shorted metal-ferroelectric-metal structure of Pca2_1 Hf<sub>0.5</sub>Zr<sub>0.5</sub>O<sub>2</sub>(001) with Mo(110) as top and bottom electrodes, 8 cation planes thick, ordered alloy, bcc Mo strained to fit the film, single domain, polarization counted from cubic fluorite, with In in place of all the outermost cations and 1/2 O removed for each outermost cation at its top interface, polarized toward the top interface, planes counted from the interface that the polarization points away from; r²SCAN+rVV10 (remark: not checked against measurements; an interface reacted); layer-resolved density of states at E<sub>F</sub> for cation layer 7: 0.0076 per eV per cation; layer-resolved density of states at E<sub>F</sub> for cation layer 8: 0.084 per eV per cation
shorted metal-ferroelectric-metal structure of Pca2_1 Hf<sub>0.5</sub>Zr<sub>0.5</sub>O<sub>2</sub>(001) with W(110) as top and bottom electrodes, 8 cation planes thick, ordered alloy, bcc W strained to fit the film, abrupt single-domain model, polarization counted from cubic fluorite, polarized from bottom to top, with one added H atom in the top electrode, one per 79 Å², neutral cell, planes counted from the interface that the polarization points away from; r²SCAN+rVV10 (remark: not checked against measurements); layer-resolved density of states at E<sub>F</sub> for cation layer 7: 0.0075 per eV per cation; layer-resolved density of states at E<sub>F</sub> for cation layer 8: 0.19 per eV per cation
ferroelectric orthorhombic (Pca2_1) HfO<sub>2</sub>(001) sandwiched between short-circuited Si-terminated WSi<sub>2</sub>(001) electrodes, 8 cation planes thick, tetragonal WSi2 strained to fit the film, abrupt single-domain model, polarization counted from cubic fluorite, polarized from bottom to top, with one O moved from the film's outermost layer into the electrode at the top interface, one per 52 Å², neutral cell, planes counted from the interface that the polarization points away from; r²SCAN+rVV10 (remark: not checked against measurements); layer-resolved density of states at E<sub>F</sub> for cation layer 7: 0.0049 per eV per cation; layer-resolved density of states at E<sub>F</sub> for cation layer 8: 0.068 per eV per cation
TiN/Al<sub>0.67</sub>Sc<sub>0.33</sub>N/TiN stack in short circuit ((0001)-oriented wurtzite film, Ti-terminated (111) electrodes), 8 cation planes thick, ordered alloy with zigzag chains of the rarer cation, rock-salt TiN strained to fit the film, abrupt single-domain model, with 1/3 H added for each outermost cation at its top interface, polarized toward the top interface, planes counted from the interface that the polarization points away from; r²SCAN+rVV10 (remark: not checked against measurements; the electrode is strained by up to 5.6%); layer-resolved density of states at E<sub>F</sub> for cation layer 7: 0.0037 per eV per cation; layer-resolved density of states at E<sub>F</sub> for cation layer 8: 0.019 per eV per cation